Simulation summary

[hybrid DFT (HSE06)] B2 Cr2 In1 in Cmmm: B0 = 209 GPa
[DFT-PBEsol] Au1 Ca1 Ga1 Pd1 in R3m: B0 = 62 GPa
[DFT-PBEsol] Na1 Rh1 S1 Se1 in R3m: B0 = 65 GPa
[rVV10] InPbTe in R-3m: B0 = 24 GPa
[DFT (r2SCAN)] YLuV2O8 in I-4: B0 = 161 GPa
[DFT-PBEsol] B2 AlRu in Pm-3m: B0 = 220 GPa; vs measured: bulk modulus 208 GPa
[EAM (force field)] Co3 Ni8 Pd1 in C2/m: B0 = 177 GPa
[PET-MAD-S 1.6+D3(BJ) (machine-learned potential)] Br6 Cd1 Si1 in R-3: B0 = 33 GPa